Calculated properties

Mg2HgSTe2 (P3m1) by DFT-PBEsol -> min. optical phonon freq. at Γ (imag. as negative) 22.27 cm⁻¹
C, sheet, +4% uniaxial strain in its plane, at right angles to a shortest lattice vector, other dimensions held by CHGNet 0.3.0 (machine-learned potential) -> min. optical phonon freq. at Γ (imag. as negative) 497.2 cm⁻¹
AlGa3In2N6 (Cm) by GFN1-xTB (tight binding) -> min. optical phonon freq. at Γ (imag. as negative) 64.27 cm⁻¹
Cu2O (cuprous oxide) (Pn-3m) by DFT-PBE -> min. optical phonon freq. at Γ (imag. as negative) 68.82 cm⁻¹
TaSb (P63/mmc) by PET-OMat-S (machine-learned potential) -> min. optical phonon freq. at Γ (imag. as negative) 110.9 cm⁻¹
PbLa3 (Pm-3m) by r2SCAN+SOC -> min. optical phonon freq. at Γ (imag. as negative) 66.95 cm⁻¹
1T-hafnium diselenide (P-3m1) by PET-OMAD-S+D3(BJ) (machine-learned potential) -> min. optical phonon freq. at Γ (imag. as negative) 105.6 cm⁻¹
cubic barium zirconate (Pm-3m) by DFT-PBEsol -> min. optical phonon freq. at Γ (imag. as negative) 88.46 cm⁻¹
ZnCdMg2O4 (P4/mmm), +1.5% (001) biaxial strain by DFT (LDA) -> min. optical phonon freq. at Γ (imag. as negative) 104.1 cm⁻¹
TiSi2-type Al2Ru, +1% strain applied along the [100] axis by DFT-PBEsol -> min. optical phonon freq. at Γ (imag. as negative) 125.4 cm⁻¹
WMoTe4 (P-6m2), +1.5% biaxial strain in the (0001) plane, other dimensions held by rev-vdW-DF2 -> min. optical phonon freq. at Γ (imag. as negative) 22.99 cm⁻¹
Li6ZnS4 (P63mc) by DFT-PBEsol -> min. optical phonon freq. at Γ (imag. as negative) 81.58 cm⁻¹
Zr3GeO8 (Pmm2) by MACE-MPA-0 (machine-learned potential) -> min. optical phonon freq. at Γ (imag. as negative) 80.89 cm⁻¹
LaCl3 (lanthanum chloride) (P63/m), lattice fixed to that of LaBr3 by DFT-PBE -> min. optical phonon freq. at Γ (imag. as negative) 44.42 cm⁻¹, orientationally averaged electronic relative permittivity εr,∞ 3.382, static refractive index n(0) averaged over directions 1.839, optical anisotropy Δn (ne − no) 0.138; vs lab value: unstrained LaCl3 (hexagonal, P63/m): electronic permittivity = 3.71 (single crystal, along c, IR reststrahlen reflection fit), refractive index = 1.9
rock-salt zirconium nitride, +2% strain applied along the [111] axis by PET-OMat-S (machine-learned potential) -> min. optical phonon freq. at Γ (imag. as negative) 453.3 cm⁻¹
Ti3SrBa2O9 (Cmmm) by rigid-ion Morse (force field) -> min. optical phonon freq. at Γ (imag. as negative) 91.29 cm⁻¹
MoIr6Si6 (P6/mmm) by MACE-MPA-0 (machine-learned potential) -> min. optical phonon freq. at Γ (imag. as negative) -153.2 cm⁻¹
Al2NiNb (I-4m2), +1.5% (001) biaxial strain by DFT-PBEsol -> min. optical phonon freq. at Γ (imag. as negative) 125.5 cm⁻¹
ordered Hg0.5Mg0.5S (P3m1) by DFT-PBE -> min. optical phonon freq. at Γ (imag. as negative) 48.45 cm⁻¹
ε-iron monosilicide, +2% (111) biaxial strain by DFT-PBEsol -> min. optical phonon freq. at Γ (imag. as negative) 202.0 cm⁻¹
Li7InO4 (C2/m) by MACE-MPA-0 (machine-learned potential) -> min. optical phonon freq. at Γ (imag. as negative) -204.4 cm⁻¹
Ta2NaKS6 (P4/mmm) by SevenNet-l3i5 (machine-learned potential) -> min. optical phonon freq. at Γ (imag. as negative) -74.27 cm⁻¹
GaTiLa2O6 (R-3) by SevenNet-l3i5 (machine-learned potential) -> min. optical phonon freq. at Γ (imag. as negative) -52.56 cm⁻¹
HfZr (P-6m2) by DFT (LDA) -> min. optical phonon freq. at Γ (imag. as negative) 73.37 cm⁻¹
ScNbMnCo (P4mm) by PET-OMat-S (machine-learned potential) -> min. optical phonon freq. at Γ (imag. as negative) 107.4 cm⁻¹
BiKO2 (R-3m) by DFT (LDA) -> min. optical phonon freq. at Γ (imag. as negative) 80.86 cm⁻¹
NbSeTe, 2D sheet by DFT-PBEsol -> min. optical phonon freq. at Γ (imag. as negative) -89.31 cm⁻¹
SbScSe2Te, 2D sheet by DFT-PBE -> min. optical phonon freq. at Γ (imag. as negative) 48.59 cm⁻¹
ordered Hf0.5Ti0.5Br4 (P2) by SevenNet-l3i5+D3(BJ) (machine-learned potential) -> min. optical phonon freq. at Γ (imag. as negative) 26.13 cm⁻¹
WSSe (P-3m1), under uniaxial strain of +1.5% in the [11-20] direction, other dimensions fixed by optB88-vdW -> min. optical phonon freq. at Γ (imag. as negative) 23.00 cm⁻¹
AlInAsSb (P3m1), +1% strain applied along the [11-20] axis by DFT-PBEsol -> min. optical phonon freq. at Γ (imag. as negative) 26.87 cm⁻¹
Sc2O2Se (I4/mmm) by DFT-PBE -> min. optical phonon freq. at Γ (imag. as negative) -31.24 cm⁻¹